When the gas-phase reaction AlMe2F → AlMeF + Me is calculated with ωB97M-V//PBE0-D3(BJ) (remark: not checked against measurements), the bond dissociation enthalpy at 298 K is 357.6 kJ/mol, the Gibbs energy of reaction at 298 K and 1 bar is 315 kJ/mol, the Gibbs energy of reaction at 500 K and 1 bar is 284 kJ/mol and the Gibbs energy of reaction at 700 K and 1 bar is 254 kJ/mol.

When interstitial silicon in zinc-blende Si$_{0.5}$Ge$_{0.5}$ (alloy with ordered site occupancies, energetically preferred defect structure taken separately for each charge) is calculated with HSE06 hybrid DFT (remark: not checked against measurements), the isotropic principal value of the elastic dipole (positive if it expands the crystal) (charge +2, Fermi level at the valence band top) is 8.7 eV.

We ran transition-state theory on r2SCAN+rVV10 on the reaction Si-H* + AlCl3 → Si-AlCl2* + HCl (ligand exchange on a hydrogen-ended surface) on Si(111):H (one H per top-layer Si) (periodic cell with a 1.15 nm² cross section) (remark: not checked against measurements) and found that its log10 of the rate constant of crossing the barrier in s⁻¹ (from the adsorbed state, 300 °C) is -0.2 and its log10 of the rate constant of crossing the barrier in s⁻¹ (from the adsorbed state, 400 °C) is 1.7.

We ran r2SCAN+rVV10//rev-vdW-DF2 on an acetylacetonate (acac) adlayer on Rh(111) (1.57 nm² cell, acac: acetylacetonate) (remark: not checked against measurements; lies above a mixture of thinner and denser layers in rev-vdW-DF2; the slab's lower magnetic state isn't used) and found that its mean formation energy per adsorbate (3.8 per nm², against CH4(g), H2O(g) and H2(g)) is 5.19 eV.

We ran r2SCAN+rVV10 on the reaction As-As + H2O → As-OH + H-As of one molecule with one As-As bond in amorphous As$_2$Se$_3$ network (at one 2.48 Å bond picked as typical, with the attacked As bonded to 2 Se and 1 As, and the leaving As to 2 Se and 1 As at angles of 87° and 88° to the bond, with the molecule beside it, before it reacts) (remark: a learned potential made the glass) and found that its distance from the attacked As to the leaving As is 2.48 Å, its distance from the attacked As to the molecule's O is 4.56 Å, its distance from the molecule's O to the transferred H is 0.98 Å and its distance from the leaving As to the transferred H is 3.48 Å.

When the reaction O-H* + SiMe3(NMe2) → O-SiMe3* + HNMe2 (SiMe3(NMe2) = (dimethylamino)trimethylsilane) on wurtzite CoO(0001) with 5.7 bridging OH per nm² (a model of cobalt's native oxide) (1.40 nm² cell) is calculated with optB88-vdW//r2SCAN+rVV10 (remark: not checked against measurements; this method nearly closes the oxide's gap), the reaction energy (from the separated reactants to the adsorbed products) is -1.28 eV, the reaction energy (from the separated reactants to the separated products) is -0.82 eV and the desorption energy of the gaseous product is 0.46 eV.

When the reaction Ge-S + HF → Ge-F + H-S of one molecule with one Ge-S bond in amorphous GeS$_2$ network (site selected as typical, Ge–S distance 2.27 Å, first shell of 4 S for the attacked Ge and 2 Ge for the leaving S, Ge–S–Ge = 82°) is calculated with PBE0-D3(BJ) on r2SCAN+rVV10 geometries (remark: the same calculation in r2SCAN+rVV10 missed its lab check on reaction energies; a learned potential made the glass), the reaction energy (from the free gas and the empty glass, negative if favourable) is -0.06 eV.

When the reaction Al-O + H2O → Al-OH + H-O of one molecule with one Al-O bond in amorphous HfAl2O5 (at one 1.71 Å bond picked for a low transition state, with the attacked Al bonded to 4 O, and the leaving O to 2 Al and 1 Hf at angles of 123° and 128° to the bond, in the product) is calculated with r2SCAN+rVV10 (remark: a learned potential made the glass; other bonds change too; the attacked bond doesn't fully break), the distance from the attacked Al to the leaving O is 1.83 Å, the distance from the attacked Al to the molecule's O is 2.01 Å, the distance from the molecule's O to the transferred H is 1.90 Å and the distance from the leaving O to the transferred H is 0.98 Å.

When V_O defect in the interface region of a-HfO$_2$ on a-InGaZnO$_4$ (z = 5.7 Å into a-HfO$_2$ (z = 0 at interface 1), bonding neighbors: 3 Hf) is calculated with r2SCAN meta-GGA (remark: one site in one model; shallow levels aren't counted; a lower structure may be missing), the stable charge across the gap of amorphous InGaZnO4 is 2 e.

We ran HSE06 on r2SCAN geometries (VASP) on Ca on Al's site at the intrinsic stacking fault on (111) in AlP [F-43m] (charge -1, relative to its site in the bulk on the polar fault's lower-energy side) (remark: not checked against measurements; uncertain by about 0.005 eV from the potential step across the fault) and found that its site energy (0.4 Å from the fault's middle towards the cation face, in hexagonal stacking) is -0.130 eV and its site energy (2.8 Å from the fault's middle towards the anion face, in hexagonal stacking) is -0.040 eV.

When dimethylbis(methylcyclopentadienyl)hafnium adsorbed on a full inhibitor layer of butanethiol (bound by BuSH + OH* → C4H9S* + H2O; 3.3 per nm²) on OH-terminated amorphous HfO$_2$ (6.7 OH nm⁻²) (lateral cell area: 1.19 nm²) is calculated with optB88-vdW//r2SCAN+rVV10 (remark: not checked against measurements; one patch of a glass that a learned potential made), the molecular adsorption energy (negative if bound) is -1.09 eV.

We ran r2SCAN+rVV10 on pristine monolayer hexagonal BN (h-BN), free-standing, with a single molybdenum atom on it (as-landed position, N$_{sheet}$ = 72 with PBC) and found that its highest filled level relative to the vacuum (on the atom's side) is -4.40 eV and its lowest empty level relative to the vacuum (on the atom's side) is -1.42 eV.

When the gas-phase dissociation AlH2(nPr) → AlH(nPr) + H is calculated with B2GP-PLYP-D3(BJ)//ωB97X-D3(BJ) (remark: not checked against measurements), the bond dissociation energy at 0 K is 3.50 eV.

We ran transition-state theory on r2SCAN+rVV10 on the reaction Si-O + HCl → Si-Cl + H-O of one molecule with one Si-O bond in amorphous SiO2 (at one 1.62 Å bond picked as typical, with the attacked Si bonded to 4 O, and the leaving O to 2 Si at an angle of 140° to the bond) (remark: not checked against measurements; a learned potential made the glass; the attacked bond doesn't fully break; no tunnelling or back reaction) and found that its log10 of the prefactor in s⁻¹ (including the zero-point term, 900 °C) is 10.6.

We ran HISS on Cl on O's site in amorphous In-Zn oxide (In:Zn = 1:1) (at an O site originally bonded to Zn at 1.96 Å, In at 2.09 Å, In at 2.14 Å, Zn at 2.22 Å, Fermi level at the conduction band minimum, against ½Cl2 and ½O2) (remark: a learned potential made the glass; not checked against measurements; one site in one model; includes a lasting rearrangement of the glass) and found that its formation energy (charge -1) is 3.12 eV.

We ran rev-vdW-DF2 on an ordered monolayer of the thiol C12H10S (R-SH → RS* + ½ H2, R = biphenyl-4-yl) on bare Ru(0001) (3.17 molecules per nm², 1 per cell) (remark: this kind of calculation missed its lab check; such changes were mostly too negative) and found that its change in work function on coating is -1.48 eV.

We ran rev-vdW-DF2 in Quantum ESPRESSO on VASP's geometries on an antiparallel bilayer of MoS2 midway between AbA BaB and AbA CbC stacking (sites lettered from the bottom, anions in capitals) (remark: not checked against measurements; sensitive to the choice of valence shells) and found that its energy relative to AbA BaB stacking is 20.75 meV per unit cell.

We ran transition-state theory on optB88-vdW//r2SCAN+rVV10 (no better than guessing on published processes) on the initial uptake of MoCl5 after the inhibitor 1-hexyne (100 Pa; a full layer wherever it stays) on clean TiN(100) vs. a-SiO$_2$ with 4.1 OH/nm² (under 10 Pa of precursor) (remark: r2SCAN+rVV10 missed its lab check on sticking probabilities; first steps on ideal surfaces, not a film's selectivity; one patch of a glass that a learned potential made; the slab has a lower form; this approach missed its lab check on selectivity; uptake on SiO2 may be too low; uptake on TiN(100) is rough) and found that its log10 of the uptake rate on TiN(100) over that on SiO2 (250 °C) is -5.6, its log10 of the uptake rate on TiN(100) over that on SiO2 (400 °C) is -5.0 and its log10 of the uptake rate on TiN(100) over that on SiO2 (550 °C) is 1.0.

When cleavage along a (0001) plane doped with V at Co sites in cobalt metal (Co) [P6$_3$/mmc] (1 V per 4 primitive in-plane unit cells (planar density 4.78 × 10¹⁴ cm⁻²), electrically neutral cell, fracture plane between layers initially 1.98 Å apart) is calculated with DFT (PBEsol), the traction (at a rigid opening of 2.2 Å) is 6.60 GPa.

When one NO molecule in amorphous SiOCN containing 11 atomic percent hydrogen (modeled as Si$_{40}$O$_{40}$N$_{18}$C$_{10}$H$_{14}$) (at one cell's bottleneck, in a ring of 9 Si, 2 C, 4 N and 3 O atoms, centred 1.96 Å from the nearest atom of the undisturbed glass, closest contact N to H 2.33 Å) is calculated with rev-vdW-DF2 on r2SCAN+rVV10 geometries (remark: not checked against measurements; the glass is a bond-switching model; the search can miss sites where the gas takes an electron or reacts), the barrier to permeation (highest point of the easiest path through the glass, relative to the free gas) is 0.88 eV and the barrier to diffusion (highest point of the easiest path through the glass, relative to the lowest site) is 1.25 eV.

When the Zn–Sb pair (neutral atoms, isolated) (ΔE = E$_{pair}$ − ΣE_atom, lowest electronic state identified) is calculated with scalar-relativistic PBE0 (remark: not checked against measurements), the interaction energy (1.3 Å apart) is 42.98 eV, the interaction energy (1.4 Å apart) is 27.98 eV, the interaction energy (1.5 Å apart) is 18.29 eV, the interaction energy (1.6 Å apart) is 11.92 eV, the interaction energy (1.8 Å apart) is 4.847 eV and the interaction energy (2 Å apart) is 1.745 eV.

When interstitial Cu in amorphous SrTiO$_3$ (Fermi level in the centre of the gap) is calculated with HSE06 on r2SCAN geometries (remark: not checked against measurements; a learned potential made the glass), the most stable charge state is 1 e.

When the gas-phase ion-pair formation e⁻ + GeH2MeCl → GeH2Cl⁻ + CH3⁺ + e⁻ is calculated with PBE0-D3(BJ)//ωB97X-D3(BJ) (remark: not checked against measurements), the thermochemical threshold energy at 0 K is 11.05 eV.

We ran LAK on r2SCAN geometries on an O atom (bonded to 2 In and 2 Zn; 3.22 Å from the defect) at an O vacancy holding one H (charge +1; as H on metal; the missing O was bonded to 2 In and 1 Zn; nearest metals In at 1.7 Å, In at 2.4 Å, Ga at 3.1 Å, Zn at 3.3 Å and In at 3.6 Å) in low-density amorphous structure of InGaZnO$_4$ at 4.75 grams per cubic centimetre (remark: such values missed their lab check; a learned potential made the glass) and found that its quadrupole coupling C_Q of ¹⁷O is 2.62 MHz.

When a single W adatom on the Ir(111) surface is calculated with r2SCAN+rVV10, the distance to the nearest Ir atom (at the easiest hop's saddle) is 2.28 Å, the height above the clean surface's outermost atom (at the easiest hop's saddle) is 1.72 Å, the Bader charge (at the easiest hop's saddle) is 0.84 e and the magnitude of its Hirshfeld spin moment (at the easiest hop's saddle) is 0.00 μB.

We ran ωB97M-V//ωB97X-D3(BJ) on the gas-phase abstraction Ru(cymene)(chd) + OH → Ru(cyclo[C(C(CH3)2)CHCHC(CH3)CHCH])(chd) + H2O (chd: 1,3-cyclohexadiene, cymene: p-cymene) (remark: this method missed its lab check on transition metals' reaction enthalpies) and found that its reaction enthalpy at 298 K is -119.2 kJ/mol, its Gibbs energy of reaction at 100 °C and 1 bar is -128.0 kJ/mol, its Gibbs energy of reaction at 200 °C and 1 bar is -130.1 kJ/mol, its Gibbs energy of reaction at 300 °C and 1 bar is -132.3 kJ/mol and its Gibbs energy of reaction at 400 °C and 1 bar is -134.4 kJ/mol.

We ran r2SCAN meta-GGA on one F atom replacing one O atom in amorphous In-Zn oxide (In:Zn atomic ratio 2:1) (in place of an O atom that was bonded to two Zn (1.96, 2.04 Å) and two In (2.13, 2.20 Å)) (remark: a learned potential made the glass; not checked against measurements; one site in one model) and found that its reaction energy of filling the O vacancy (negative if favourable) (from ½F2, charge 0 when empty and +1 when filled, Fermi level at the conduction band minimum) is -4.97 eV and its reaction energy of filling the O vacancy (negative if favourable) (from ½F2, charge +2 when empty and +1 when filled, Fermi level at the conduction band minimum) is -3.88 eV.

When the gas-phase dissociative electron attachment e⁻ + BH2Et → BHEt + H⁻ is calculated with B2GP-PLYP-D3(BJ)//ωB97X-D3(BJ) (remark: not checked against measurements), the thermochemical threshold energy at 0 K is 3.85 eV.

When a perovskite (SrTiO$_3$)_8 cell with N occupying 2 of the O positions and 1 more left vacant (lowest-energy configuration found, zero stress, space group P1, pseudocubic axes with a ≤ b ≤ c) is calculated with DFT (PBEsol) (remark: not checked against measurements; functionals disagree on whether it's polar; the cell is polar, so this may be a frozen ferroelectric's response; omits the quantum motion that keeps real SrTiO3 non-polar; includes local shifts around the defects), the ionic polarization from formal charges is 8.6 μC/cm².

When atomic H adsorbed on fluorinated MgO(111), with 13.1 bridging F per nm² (coverage 1.09 per nm²) is calculated with r2SCAN+rVV10 (remark: not checked against measurements), the adsorption energy (negative if bound) is -0.05 eV and the adsorption energy (against half a free H2 molecule) is 2.29 eV.

We ran HSE06 on r2SCAN geometries on an O atom (bonded to 1 Ga and 3 Zn at 1.88 to 2.07 Å) in amorphous In-Ga-Zn oxide (In:Ga:Zn = 1:3:6) (defect-free, quenched sample 1) (remark: such values missed their lab check; a learned potential made the glass) and found that its quadrupole coupling C_Q of ¹⁷O is -3.36 MHz.

We ran transition-state theory on r2SCAN+rVV10 on one Br atom on free-standing monolayer h-BN with a four-atom hole (one N and its three neighbours) whose 6 rim atoms are replaced by O (remark: not checked against measurements; the atom probably desorbs more easily than it passes; rough, by a factor of ten or more; no tunnelling) and found that its log10 of the rate of crossing the barrier through the sheet in s⁻¹ (from where it lands, 25 °C) is -17.7, its log10 of the prefactor for crossing the barrier through the sheet in s⁻¹ (from where it lands, 25 °C) is 11.2, its log10 of the rate of crossing the barrier through the sheet in s⁻¹ (from where it lands, 400 °C) is -1.6 and its log10 of the prefactor for crossing the barrier through the sheet in s⁻¹ (from where it lands, 400 °C) is 11.2.